Compound; Space group; experimental value; Method; Result
Os6Be4Si5; Fmmm, No. 69; -; r2SCAN meta-GGA; V/N 12 Å3/atom
Zr2Sb; I4/mmm, No. 139; -; DFT (PBE); calculated band gap E_g 0.0 eV
Zn2In2S5; R3m, No. 160; band gap = 2.5 eV (IIIa, 300 K, direct, E perpendicular to c, reflection); HSE06 hybrid DFT; calculated band gap E_g 0.8 eV
Ba3NiSb6; C2/m; -; r2SCAN meta-GGA; formation enthalpy -0.7 eV per atom
SrCoGe2O6; R-3, No. 148; -; r2SCAN+U; "ρ_calc 4.86 g/cm^3; E_compound − E_competing phases 48 meV atom⁻¹"
CrCoAs; P-62m, No. 189; -; r2SCAN meta-GGA; "ρ_calc 7.74 g/cm^3; E_compound − E_competing phases 47 meV atom⁻¹; cohesive energy (E_coh) 3.92 eV per atom; N(E_F) 0.37 per eV per atom"
BiOsSe; P21/c, No. 14; -; HSE06 hybrid DFT; calculated band gap E_g 1.2 eV
NiMnP2O7; C2, No. 5; -; r2SCAN+U; formation enthalpy -2.3 eV per atom
NiCr2Se4; C2/m, No. 12; -; r2SCAN meta-GGA; "largest atomic magnetic moment 2.92 μ_B; net magnetization 0.00 T; E(lowest non-FM order) − E(FM) -27 meV per magnetic atom"
V2ZnC MAX phase; -; -; r2SCAN meta-GGA; formation enthalpy -0.4 eV per atom
Sr4Fe3ZrO12; P4/mbm, No. 127; -; r2SCAN+U; magnetic moment 0.6 Bohr magnetons per atom
sudburyite (PdSb); P63/mmc; density = 9.41 g/cm³ (sudburyite, calculated from X-ray cell); DFT (PBE); "ρ_calc 8.96 g/cm^3; E_compound − E_competing phases -33 meV atom⁻¹; cohesive energy (E_coh) 3.63 eV per atom; N(E_F) 0.45 per eV per atom"
Mo2O5; Fddd, No. 70; -; r2SCAN+U; "largest atomic magnetic moment 1.09 μ_B; net magnetization 0.00 T; E(lowest non-FM order) − E(FM) -6 meV per magnetic atom"
3R-MoSe2; R3m; -; r2SCAN+D4; V/N 21 Å3/atom
CuNiTe2O8; P21/c, No. 14; -; r2SCAN meta-GGA; "ρ_calc 6.35 g/cm^3; E_compound − E_competing phases 1 meV atom⁻¹; cohesive energy (E_coh) 4.00 eV per atom"
KMnZnAs2; I-4m2, No. 119; -; r2SCAN meta-GGA; "ρ_calc 4.41 g/cm^3; cohesive energy (E_coh) 2.80 eV per atom; N(E_F) 0.25 per eV per atom"